Simulation summary

1. intermediate of the gas-phase ligand exchange BCl3 + Al(N(CH3)2)3 → BCl2N(CH3)2 + Al(N(CH3)2)2Cl, singlet state, old and new bonds both present: ωB97X-D3(BJ) relative entropy at 298 K and 1 bar (vs. separated reactants) -184.7 J/(mol K), sum of Hirshfeld atomic charges Σq over the fragment from reactant 1 -0.14 e
2. the reactant complex of the gas-phase reaction MoCl5 + cyclo[NHSiH2NHSiH2] → Mo(cyclo[NSiH2NHSiH2])Cl4 + HCl, doublet; second reactant: a molecular model of a silazane ring of two Si; surface modeled: silicon nitride: ωB97X-D3(BJ) (remark: a structure keeps a stray imaginary mode) relative entropy at 298 K and 1 bar (vs. separated reactants) -183.3 J/(mol K)
3. the reactant complex of the gas-phase reaction HfCl4 + SiF(OSiH3)3 → HfCl3F + SiCl(OSiH3)3, singlet; second reactant: a molecular model of a fluoride; surface modeled: silica: ωB97X-D3(BJ) relative entropy at 298 K and 1 bar (vs. separated reactants) -168.2 J/(mol K), sum of Hirshfeld atomic charges Σq over the fragment from reactant 1 -0.09 e
4. reactant complex of the gas-phase reaction HfCpCl3 + SiH3OH → Hf(OSiH3)Cl3 + CpH, singlet; second reactant: a molecular model of a lone silanol, in its smallest model; surface modeled: silica: ωB97X-D3(BJ) relative entropy at 298 K and 1 bar (vs. separated reactants) -181.2 J/(mol K), sum of Hirshfeld atomic charges Σq over the fragment from reactant 1 -0.12 e
5. the reactant complex of the gas-phase ligand exchange Rh(CH2CHCH2)3 + AlI3 → Rh(CH2CHCH2)2I + Al(CH2CHCH2)I2, singlet: ωB97X-D3(BJ) relative entropy at 298 K and 1 bar (vs. separated reactants) -174.6 J/(mol K), sum of Hirshfeld atomic charges Σq over the fragment from reactant 1 0.43 e
6. reactant complex of the gas-phase ligand exchange Ti(N(CH3)2)4 + AlCl3 → Ti(N(CH3)2)3Cl + Al(N(CH3)2)Cl2, 2S+1 = 1: ωB97X-D3(BJ) relative entropy at 298 K and 1 bar (vs. separated reactants) -210.6 J/(mol K), sum of Hirshfeld atomic charges Σq over the fragment from reactant 1 0.34 e
7. intermediate of the gas-phase oxidative addition Ru(dmbd)(CO)2 + H2 → RuH2(dmbd)(CO)2, singlet, with both the old and the new bonds; dmbd: 2,3-dimethylbutadiene: ωB97X-D3(BJ) relative entropy at 298 K and 1 bar (vs. separated reactants) -126.7 J/(mol K), sum of Hirshfeld atomic charges Σq over the fragment from reactant 1 -0.02 e
8. reactant complex of the gas-phase ligand exchange Ru(CH3)Cp(CO)2 + AlH3 → RuH(CH3)(CO)2 + AlH2Cp, 2S+1 = 1: ωB97X-D3(BJ) relative entropy at 298 K and 1 bar (vs. separated reactants) -149.3 J/(mol K), d(Ru–Al) of the additional bond between the reactants 2.83 Å, Mayer bond index of the additional Ru–Al bond joining the two reactants 0.26, sum of Hirshfeld atomic charges Σq over the fragment from reactant 1 0.35 e
9. reactant complex of the gas-phase protolysis MoO2Cl2 + (CH3)3CNH2 → MoO2((CH3)3CNH)Cl + HCl, 2S+1 = 1: ωB97X-D3(BJ) relative entropy at 298 K and 1 bar (vs. separated reactants) -178.9 J/(mol K), sum of Hirshfeld atomic charges Σq over the fragment from reactant 1 -0.27 e
10. reactant complex (RC) of the oxidative addition Pt(CH3)2(g) + SiH2Cl2(g) → PtH(SiHCl2)(CH3)2(g), 2S+1 = 1: ωB97X-D3(BJ) relative entropy at 298 K and 1 bar (vs. separated reactants) -168.3 J/(mol K), d(Pt–Cl) of the additional bond between the reactants 2.55 Å, Mayer bond index of the additional Pt–Cl bond joining the two reactants 0.24, sum of Hirshfeld atomic charges Σq over the fragment from reactant 1 0.00 e
11. the reactant complex of the gas-phase protolysis Rh(acac)(cod) + HI → Rh(cod)I + Hacac, singlet; Hacac: acetylacetone (enol), acac: acetylacetonate, cod: 1,5-cyclooctadiene: ωB97X-D3(BJ) relative entropy at 298 K and 1 bar (vs. separated reactants) -140.9 J/(mol K), d(Rh–H) of the additional bond between the reactants 1.95 Å, Mayer bond index of the additional Rh–H bond joining the two reactants 0.14, sum of Hirshfeld atomic charges Σq over the fragment from reactant 1 0.12 e
12. post-reaction complex of the silylation InCl3 + SiH4 → In(SiH3)Cl2 + HCl in the gas phase, 2S+1 = 1: ωB97X-D3(BJ) relative entropy at 298 K and 1 bar (vs. separated reactants) -97.2 J/(mol K), sum of Hirshfeld atomic charges Σq over the fragment from reactant 1 -0.15 e